DFT results

LaPdTe (P$\bar{6}$m2)
functional: rev-vdW-DF2
elastic constant C$_{13}$: 49.33 GPa
elastic constant C$_{33}$: 98.07 GPa
elastic constant C$_{44}$: 41.41 GPa
Voigt-Reuss-Hill Poisson ratio ν$_{VRH}$: 0.306
polycrystalline P-wave velocity: 4.003 km s⁻¹
transverse elastic wave velocity in the polycrystal: 2.116 km s⁻¹

VGeBi (I4mm)
functional: HSE
elastic constant C$_{13}$: 42.52 GPa
elastic constant C$_{33}$: 87.28 GPa
elastic constant C$_{44}$: 32.36 GPa
Voigt-Reuss-Hill Poisson ratio ν$_{VRH}$: 0.275
polycrystalline P-wave velocity: 3.805 km s⁻¹
transverse elastic wave velocity in the polycrystal: 2.120 km s⁻¹

YRuGa (P-6m2)
functional: GGA-PBEsol
elastic constant C$_{13}$: 67.84 GPa
elastic constant C$_{33}$: 128.6 GPa
elastic constant C$_{44}$: 34.15 GPa
free-carrier plasma energy averaged over all directions: 5.130 eV
in-plane Drude plasma frequency: 5.727 eV
c-axis unscreened plasma energy: 3.652 eV

MgCd6SeTe6 (R3m)
functional: GGA-PBEsol
elastic constant C$_{13}$: 28.05 GPa
elastic constant C$_{33}$: 67.27 GPa
elastic constant C$_{44}$: 12.20 GPa
Voigt-Reuss-Hill Poisson ratio ν$_{VRH}$: 0.347
polycrystalline P-wave velocity: 3.298 km s⁻¹
transverse elastic wave velocity in the polycrystal: 1.596 km s⁻¹

MoRuAl (I4mm)
functional: GGA-PBEsol
elastic constant C$_{13}$: 188.9 GPa
elastic constant C$_{33}$: 293.3 GPa
elastic constant C$_{44}$: 164.3 GPa
free-carrier plasma energy averaged over all directions: 4.611 eV
in-plane Drude plasma frequency: 4.724 eV
c-axis unscreened plasma energy: 4.376 eV

TaZnGaMg (I$\bar{4}$m2)
functional: HISS
elastic constant C$_{13}$: 94.99 GPa
elastic constant C$_{33}$: 158.8 GPa
elastic constant C$_{44}$: 73.06 GPa
Voigt-Reuss-Hill Poisson ratio ν$_{VRH}$: 0.278
polycrystalline P-wave velocity: 4.723 km s⁻¹
transverse elastic wave velocity in the polycrystal: 2.620 km s⁻¹

YCuOS (R$\bar{3}$m)
functional: GGA-PBEsol
elastic constant C$_{13}$: 77.06 GPa
elastic constant C$_{33}$: 210.1 GPa
elastic constant C$_{44}$: 53.67 GPa
Voigt-Reuss-Hill Poisson ratio ν$_{VRH}$: 0.304
polycrystalline P-wave velocity: 5.999 km s⁻¹
transverse elastic wave velocity in the polycrystal: 3.181 km s⁻¹

NbVAu$_{2}$ (P4/mmm)
functional: optPBE-vdW
elastic constant C$_{13}$: 163.7 GPa
elastic constant C$_{33}$: 227.3 GPa
elastic constant C$_{44}$: 99.27 GPa
Voigt-Reuss-Hill Poisson ratio ν$_{VRH}$: 0.359
polycrystalline P-wave velocity: 4.241 km s⁻¹
transverse elastic wave velocity in the polycrystal: 1.987 km s⁻¹